compound & space group & method & remark & net magnetic moment μ [Bohr magnetons per atom] \\
\hline
triclinic CuWO4 & P-1, no. 2 & DFT (r2SCAN) & - & 0.00 \\
A15 Ti3Pt & - & DFT (r2SCAN) & the magnetic order is undecided & 0.12 \\
orthorhombic MnRuAs2 & Pmn21, no. 31 & DFT (r2SCAN) & - & 0.79 \\
orthorhombic Ta4GaC2 & Cmcm, no. 63 & DFT (r2SCAN) & - & 0.00 \\
monoclinic GdWO4Cl & C2/m, no. 12 & DFT (r2SCAN) & the magnetic order is undecided & 0.00 \\
trigonal AcHf2N3 & P-3m1, no. 164 & DFT (r2SCAN) & - & 0.00 \\
tetragonal Mg2ZrTl & P4/mmm, no. 123 & DFT (r2SCAN) & the magnetic order is undecided & 0.00 \\
tetragonal Sc3Pb & I4/mmm, no. 139 & DFT (r2SCAN) & - & 0.00 \\
Th3Al4 & Immm & r²SCAN+rVV10 & the magnetic order is undecided & 0.16 \\
La8InBi5 & I-4 & DFT (r2SCAN) & - & 0.27 \\
orthorhombic BaLaCuSe3 & Pnma, no. 62 & DFT (r2SCAN) & - & 0.00 \\
Hf3In4 & P4/mbm & DFT-PBEsol & - & 0.00 \\
tetragonal Nb2Ir & P42/mnm, no. 136 & r²SCAN+rVV10 & - & 0.00 \\
orthorhombic Fe5GaAl4 & Pmmm, no. 47 & DFT (r2SCAN) & - & 0.00 \\
tetragonal BaZn2P2 & I4/mmm, no. 139 & DFT (r2SCAN) & - & 0.00 \\
pyrochlore Cd2Nb2O7 & - & hybrid DFT (HSE06) & - & 0.00 \\